First-principles data

Q: What does r2SCAN, with a core hole give for YRh2Si2 (space group I4/mmm) (element: Rh)?
A: The mean Rh 3d5/2 core-level binding energy from core-hole calculations is 307.63 eV and the range of Rh 3d5/2 core-level binding energies across sites is 0.00 eV.